Compound	Symmetry	Case	Method	Result
WVSe2Te2	P-6m2, hexagonal	-	optB86b-vdW	density of electronic states g(E) within roughly 0.4 eV on either side of the Fermi level 0.334 states/eV per atom; spin polarization ratio near the Fermi energy -25.45 %; largest atomic spin magnetic moment 0.901 Bohr magnetons
In5NP3As	Imm2	(010) surface, 8.2 Å film	PBEsol	surface energy per unit area 0.65 J m-2
LiGaS2	Pmn21	(100) surface, 13.3 Å film	PBEsol	mean nearest-neighbour distance 2.257 Å; film thickness measured between the outermost atomic centers 12.18 Å; min. internuclear distance 2.143 Å
fluorite-type NiSi2	-	Sn incorporated on the Si sublattice, 1 in 16	SCAN	density of electronic states g(E) within roughly 0.4 eV on either side of the Fermi level 0.282 states/eV per atom
LaH3	Fm-3m, cubic	(110) surface, 9.7 Å film	PBE	electron affinity 2.03 eV
Hg2ZnTe3	C2, monoclinic	under -2% of biaxial strain in the (100) plane (on the ordered crystal's own axes)	HSE06	theoretical largest gap near EF 0.881 eV; theoretical energy separation between the highest filled and lowest empty states 0.881 eV
InAlPSb	Pmm2, orthorhombic	neutral Al on the In site, 32-atom cell, from the pure elements	MACE-MPA-0+D3(BJ) (machine-learned potential)	formation energy -0.29 eV
w-BN	P63mc	(10-10) surface, 6.6 Å film	MS2	valence band maximum below the vacuum level 5.81 eV